| Crystal | Space group | Theory | Computed band gap with spin-orbit coupling [eV] |
|---|---|---|---|
| Y6SnTe5 (yttrium tin telluride) | C2/m | HSE06 | 0.00 |
| Ca2Pt2O7 | Fd-3m | r2SCAN | 0.00 |
| AgPd2Te3 (silver palladium telluride) | P-3m1 | HSE06 | 0.00 |
| intermetallic La2ScRh4Sn3 | P-4m2 | r2SCAN | 0.00 |
| La4SiPTe2 | P2/m | r2SCAN+rVV10 | 0.00 |
| intermetallic RhIrCuSn | F-43m | r2SCAN | 0.00 |
| Au8Sn2Bi | C2/m | r2SCAN | 0.00 |
| PdPtCuSb (palladium platinum copper antimonide) | F-43m | HSE06 | 0.00 |
| Sr4Ca3Sn3N2 | Cmmm | HSE06 | 0.00 |
| intermetallic LaIrGa5 | P4/mmm | r2SCAN | 0.00 |
| Ta7Ir6B8 (tantalum iridium boride) | P6/m | r2SCAN | 0.00 |
| BaPd2Sb2 (barium palladium antimonide) | I4/mmm | r2SCAN+rVV10 | 0.00 |
| RaCuAs (radium copper arsenide) | P6_3/mmc | r2SCAN+rVV10 | 0.00 |
| ZnSr2SbS5 | Cmc2_1 | HSE06 | 0.00 |
| intermetallic RaMgPb | P4/nmm | HSE06 | 0.00 |
| ScGa7N8 (scandium gallium nitride) | Cm | HSE06 | 3.38 |